DFT results

1. amorphous SiO2 with 4.1 OH per nm², reaction O-[C5H13O2Si]* + Hf(MeCp)2Me(OMe) → O-Hf(MeCp)2(OMe)* + [C5H13O2Si]Me (Hf(MeCp)2Me(OMe) = methoxo(methyl)bis(methylcyclopentadienyl)hafnium) at a full inhibitor layer of trimethoxy(propyl)silane (bound by Si(nPr)(OMe)3 + H* → SiC5H13O2* + CH4O; 2.8 per nm²), 1.45 nm² cell, gas at 10 Pa: transition-state theory on rev-vdW-DF2//r2SCAN+rVV10 (remark: not checked against measurements; from a constrained structure, not a true saddle; one patch of a glass that a learned potential made; the slab has a lower form; with estimated vibrations) activation energy for reaction out of the adsorbed state from the Arrhenius equation at 250 °C 3.98 eV, base-10 logarithm of the unimolecular rate constant from the adsorbed state in s⁻¹ at 250 °C -27.1, base-10 logarithm of the reactive sticking coefficient, 250 °C -40.6
2. amorphous Si3N4 with 4.3 NH2 and 4.3 NH per nm², reaction N-H* + HfCl4 → N-HfCl3* + HCl at a full inhibitor layer of CF3COOH (bound by CF3COOH + NH2* → C2O2F3* + NH3; 3.4 per nm²), less one molecule per cell,, 1.16 nm² cell, gas at 10 Pa: transition-state theory on optB88-vdW//r2SCAN+rVV10 (remark: not checked against measurements; its edge-sharing tetrahedra may be unusually reactive; one patch of a glass that a learned potential made; the slab has a lower form; with estimated vibrations) activation energy for reaction out of the adsorbed state from the Arrhenius equation at 250 °C 0.90 eV, base-10 logarithm of the unimolecular rate constant from the adsorbed state in s⁻¹ at 250 °C 4.4, log10 of the reverse rate constant in s⁻¹ at 250 °C 11.1, Arrhenius-form activation energy for release of the gaseous product from the surface at 250 °C 0.33 eV, common logarithm of k_des in s⁻¹ for the volatile product at 250 °C 12.6, base-10 logarithm of the reactive sticking coefficient, 250 °C -3.5